Simulation summary

Al3Hf (I4/mmm), free-standing [001] nanowire (d = 0.44 nm), Al3Ti-type (D022), 8 atoms per axial period, composition Al6Hf2 by PBEsol on rescaled r²SCAN geometries (remark: this method missed its lab check on elements' work functions; partly reconstructed from the ideal cut) => work function 4.15 eV
the gas-phase protolysis MoHCp2I + HI → MoCp2I2 + H2 by PBE0-D3(BJ)//ωB97X-D3(BJ) (remark: the same calculation in ωB97M-V missed its lab check on transition metals' reaction enthalpies) => reaction enthalpy at 298 K -53.0 kJ/mol
the reaction CHCHCCHCHCHCCH* → CHCCHCHCHCCH* + CH* on Rh(100) by optB88-vdW//rev-vdW-DF2 (remark: not checked against measurements) => reaction energy (each species adsorbed separately) -0.45 eV
intermediate of the gas-phase ligand exchange Ti(N(CH3)2)4 + SiH2Cl2 → TiH(N(CH3)2)3 + SiHCl2N(CH3)2, spin singlet, original and newly formed bonds coexisting by ωB97X-D3(BJ) => entropy at 298 K and 1 bar relative to the separated reactants -205.9 J/(mol K), Ti-Si distance (additional bond between the two reactants) 2.88 Å, Ti-Si Mayer bond order (additional bond between the two reactants) 0.19, total Hirshfeld charge on the first reactant's atoms 0.27 e
ordered Hf0.5Zr0.5O2 (Pc), Sc substitutional on Hf, polar orthorhombic phase, Hf and Zr in alternate (001) planes, charge +1, spin 1, about C1 symmetry, nucleus: Zr with 7 O at 2.10 to 2.24 Å, 2.16 Å from the atom with the most spin by HSE06 hybrid DFT (remark: a lower, rearranged state exists; the isotropic part lacks core polarization) => axial ⁹¹Zr hyperfine coupling b (A∥ = a + 2b) 0.29 MHz
hydroxylated hexagonal La2O3(0001) (10.0 OH nm⁻²), reaction O-H* + O-La(OH)2* → (O)2La(OH)* + H2O (condensation; following O-H* + LaCp3 → O-La(C5H5)2* + CpH and then O-La(C5H5)2* + H2O → O-La(C5H5)(OH)* + CpH and then O-La(C5H5)(OH)* + H2O → O-La(OH)2* + CpH; the grafted La is bonded to one O and two OH of the surface), cell cross-section 1.20 nm² parallel to the surface by RPBE//r²SCAN+rVV10 (remark: not checked against measurements) => reaction energy (to the separated products) 0.96 eV, reaction energy (to the separated products, at the best site found) 0.54 eV, reaction energy (to the adsorbed products, before desorption) 0.51 eV, desorption energy of the gaseous product 0.45 eV
bare m-ZrO2(-111) surface, Cl atom (bonded to Si) of intact adsorbed SiH2Cl2, surface coverage 0.75 nm⁻² by HSE06 ΔSCF on r²SCAN+rVV10 geometries (remark: not checked against measurements; at best metastable, as a reacted form is lower) => core-level Cl 2p3/2 binding-energy shift (relative to Cl bonded to Si in gaseous SiH2Cl2) -3.10 eV
unsupported (110) slab of rutile TiO2 (space group P42/mnm) containing 6 cation layers, (2×1) slab cell, clean, 1 Ta-for-Ti and 1 N-for-O substitutions per 38 Å² surface unit cell, dopants in the surface cation plane by r²SCAN on r²SCAN+rVV10 geometries (remark: not checked against measurements) => solution energy (taking up monoclinic TaON and giving off rutile TiO2) 0.264 eV per Ta, change on doping in the vacuum-level step (face near the dopants minus far face) -0.28 eV
vapor-phase conversion of In(CH3)3 to In((CH3)3CNH)(CH3)2 by protonolysis with (CH3)3CNH2 (byproduct CH4) by ωB97X-D3(BJ) => In-N distance (new bond in the first product) 2.02 Å, In-N Mayer bond order (new bond in the first product) 1.04, Hirshfeld charge on the In in the first product 0.58 e, H-C distance (new bond in the second product) 1.10 Å, H-C Mayer bond order (new bond in the second product) 1.00
the reaction Al(N(CH3)2)2(dmap)* → Al(N(CH3)2)(dmap)* + N(CH3)2* on Al-terminated Ni2Al3(10-11), dmap: 1-dimethylamino-2-propoxide by rev-vdW-DF2 (remark: this method missed its lab check; the barrier may be far too high, as the path may not begin at the reactant's lowest pose) => activation barrier from the adsorbed reactant 1.05 eV, energy of the transition state relative to the gas-phase reactant -1.99 eV
amorphous MgAl2O4, one Kr atom, at one cell's bottleneck, in a ring of 4 Al, 2 Mg and 6 O atoms, centred 1.55 Å from the nearest atom of the undisturbed glass, closest contact Kr to Al 2.59 Å by r²SCAN on r²SCAN+rVV10 geometries (remark: not checked against measurements; a learned potential made the glass; bonds of the glass change; a lower path may be missing) => barrier to permeation (highest point of the easiest path through the glass, relative to the free gas) 5.58 eV, barrier to diffusion (highest point of the easiest path through the glass, relative to the lowest site) 4.23 eV
Ge(100)-(2×1)-H with singly H-terminated dimer atoms, reaction Ge-H* + AlMe2(OiPr) → Ge-Me* + AlHMe(OiPr) (ligand's swap with surface hydrogen), cell cross-section 1.28 nm² parallel to the surface by transition-state theory on r²SCAN+rVV10 (remark: not checked against measurements) => log10 of the rate constant of crossing the barrier in s⁻¹ (from the adsorbed state, 100 °C) -3.2, log10 of the rate constant of crossing the barrier in s⁻¹ (from the adsorbed state, 200 °C) -0.1, log10 of the rate constant of crossing the barrier in s⁻¹ (from the adsorbed state, 300 °C) 2.0, log10 of the rate constant of crossing the barrier in s⁻¹ (from the adsorbed state, 400 °C) 3.5